Simulation summary

Formula  Space group  Case  Theory  Remark  Result
perovskite BaZrS3  Pnma  -  rev-vdW-DF2  doubtful  hole conductivity effective mass (directional harmonic mean) 0.370 m₀
GeP  C2/m  sheet, 1 layer  PBE+D3(BJ)  -  hole conductivity effective mass (directional harmonic mean) 0.428 m₀
InTe  R3m, #160  two-dimensional (2D) nanosheet, 1L  LDA  -  hole conductivity effective mass (directional harmonic mean) 3.139 m₀
MgCd2ZnTe3S  P1, #1  -  PBEsol  -  hole conductivity effective mass (directional harmonic mean) 0.240 m₀; energy relative to the composition-weighted average of MgCd2ZnTe4 and MgCd2ZnS4 in their I-4 forms 18.14 meV atom⁻¹
In4AlGaP4As2  C222, #21  -  PBE  -  hole conductivity effective mass (directional harmonic mean) 0.108 m₀
Ge2NBr  Pmn2_1, #31  -  optB88-vdW  -  hole conductivity effective mass (directional harmonic mean) 0.466 m₀
Bi2S2ICl  Pmn2_1, #31  -  GLLB-SC  -  hole conductivity effective mass (directional harmonic mean) 1.081 m₀
Hf2ZrPtS8  P-1, #2  -  PBE+D3(BJ)  -  hole conductivity effective mass (directional harmonic mean) 0.622 m₀; Voigt–Reuss–Hill shear modulus 26.05 GPa; VRH Young's modulus 63.72 GPa; frequency of the highest optical mode at Γ in the computed cell 338.2 1/cm; νH 0.223
GaB2Al3As6  P31m, #157  -  PBEsol  -  hole conductivity effective mass (directional harmonic mean) 0.228 m₀; Voigt–Reuss–Hill shear modulus 52.01 GPa; VRH Young's modulus 129.6 GPa; frequency of the highest optical mode at Γ in the computed cell 607.3 1/cm; energy relative to the composition-weighted average of GaAlAs2 and BAlAs2 in their P3m1 forms -27.47 meV atom⁻¹
Cs2NbSbW2O12  C2/m  -  r2SCAN  -  hole conductivity effective mass (directional harmonic mean) 1.759 m₀
BiSbSe2Te  C2/m  sheet, 2 layers  PBE+D3(BJ)  -  hole conductivity effective mass (directional harmonic mean) 0.320 m₀
Sb2SeTe2  R3m, #160  two-dimensional (2D) nanosheet, 1L  PBE+D3(BJ)  -  hole conductivity effective mass (directional harmonic mean) 0.306 m₀
YInSc3AlN6  Cm  -  PBE  -  hole conductivity effective mass (directional harmonic mean) 0.616 m₀
beta-quartz SiO2  -  -  PBEsol  doubtful  hole conductivity effective mass (directional harmonic mean) 2.683 m₀
GaTeCl  Pnnm, #58  two-dimensional (2D) nanosheet, 1L  PBE+D3  -  hole conductivity effective mass (directional harmonic mean) 0.297 m₀
Cu2WS2Se2  Cmm2, #35  two-dimensional (2D) nanosheet, N = 2 layers  PBEsol+U  -  hole conductivity effective mass (directional harmonic mean) 0.628 m₀